Simulation summary

orthorhombic FeGe4Pd2RuSr2 (space group C222) | SevenNet-l3i5 (machine-learned potential) | incompressibility: 73 GPa
tetragonal Ca2CuNPt (space group P4/mmm) | PBEsol | incompressibility: 89 GPa
cubic IrMgMnZr (space group F-43m) | PET-OMat-S (machine-learned potential) | incompressibility: 117 GPa
cubic F6MgSi (space group Fm-3m) | SevenNet-0 (machine-learned potential) | incompressibility: 88 GPa